Simulation summary

At the HISS level, an O vacancy decorated with 2 F atoms in the interfacial region of amorphous SiO$_{2}$ on monolayer MoS$_{2}$ (1.8 Å into the amorphous SiO2 from interface 1) (remark: one site in one model; shallow levels aren't counted) shows an energetically favoured defect charge q throughout the energy gap of single-layer MoS$_{2}$ of 0.00 e.